Computed values

* tetragonal Sc₅SnS₄ (space group No. 87): r2SCAN meta-GGA enthalpy of formation -1.8 eV per atom